compound, case, functional, remark, BE(W 4f7/2) relative to the Fermi edge with single-line experimental calibration [eV], W 4f7/2 BE shift from the substrate signal [eV], "W 4f7/2 CLS in the initial-state approximation, relative to the substrate peak [eV]", "W 4f7/2 XPS shift due to final-state effects, measured from the substrate's own peak [eV]"
adsorbate-free W(110), "surface W atom (bonded to 10 W, and to O of the adsorbate; 0.1 Å above the adsorbate-free surface's top heavy atom; one of 3 alike) beside reacted Si(nPr)(OMe)3 (split into C5H13O2Si (on W) and CH3O (on W)), surface concentration Γ = 0.67 nm⁻²", r2SCAN ΔSCF on r2SCAN+rVV10 geometries, "its lab check passed, but had no case like this; other products may be lower", 31.42, 0.03, 0.21, -0.18